HSE06 ΔSCF on r2SCAN+rVV10 geometries run on bare Si0.5Ge0.5(100), with buckled dimers (p(2×2)), surface Si atom (bonded to Si and 2 Ge, and to O of the adsorbate; 0.6 Å below the adsorbate-free surface's top heavy atom) beside reacted AlMe2(OiPr) (split into C4H10AlO (on Ge and Si) and CH3 (on Si)), coverage 0.82 per nm² (remark: its lab check passed, but had no case like this; one random arrangement of the alloy; other products may be lower) finished: E_B(Si 2p3/2) (adsorbate-free surface E_vac = 0, calibrated to one experimental line) = 105.15 eV, ΔBE(Si 2p3/2) vs. the substrate peak = 0.93 eV
HSE06 ΔSCF on r2SCAN+rVV10 geometries run on Si(100)-(2×1), with one NH2 and one H on each dimer, and every NH2 on the same side of the row, Si atom (bonded to 3 Cl and Si) of intact adsorbed Si2Cl6, coverage 0.85 per nm² (remark: its lab check passed, but had no case like this) finished: E_B(Si 2p3/2) (adsorbate-free surface E_vac = 0, calibrated to one experimental line) = 106.45 eV, ΔBE(Si 2p3/2) vs. the substrate peak = 3.09 eV
HSE06 ΔSCF on r2SCAN+rVV10 geometries run on α-cristobalite SiO2(101) with 4.9 Si-CH3 per nm², surface Si atom (bonded to 3 O, and to O of the adsorbate; 2.3 Å below the adsorbate-free surface's top heavy atom) beside reacted RuO4 (turned into CH3O4Ru (with CH3 from the slab, on Si)), coverage 0.61 per nm² (remark: its lab check passed, but had no case like this; other products may be lower) finished: E_B(Si 2p3/2) (adsorbate-free surface E_vac = 0, calibrated to one experimental line) = 107.49 eV, ΔBE(Si 2p3/2) vs. the substrate peak = 0.02 eV